Q: What does r2SCAN with HSE06 band edges give for cobalt substituting for calcium in CaSeO4 (I4_1/a, #88) (in equilibrium with the phases into which the crystal would decompose) (remark: further charges may be stable)?
A: The E_form (EF at midgap) is 1.99 eV.

Q: What does r2SCAN with HSE06 band edges give for beryllium substituting for boron in NaPbB5O9 (P2_1/c, #14) (site 4e at 0.33 0.11 0.73, in the growth that favours it most)?
A: The E_form (EF at midgap) is 0.11 eV.

Q: What does r2SCAN with HSE06 band edges give for a silicon monovacancy in Tb3CuSiSe7 (P6_3, #173) (in the growth that favours it most) (remark: further charges may be stable)?
A: The E_form (EF at midgap) is 1.97 eV.

Task: estimate the r2SCAN+rVV10 with HSE06 band edges result for F on Te's site in ZnAl2Te4 (I-4) (in the growth that favours it most).
Answer: E_form (EF at midgap) 2.02 eV